Calculated properties

| Crystal | Symmetry | System | Theory | Remark | Cleaving energy [J m⁻²] |
|---|---|---|---|---|---|
| CuGaI4 | C2/m | sheet, 3 layers | DFT-LDA | - | 0.22 |
| ordered Sn0.25Ge0.75S0.375Se0.625 | Pm | atomically thin sheet, N = 2 layers | rev-vdW-DF2 | doubtful | 0.42 |
| MoPBr | P6_3mc | atomically thin sheet, N = 2 layers | DFT-LDA | - | 0.87 |
| Hg2GeO4 | Fddd | atomically thin sheet, N = 2 layers | PBE+D3(BJ) | - | 0.69 |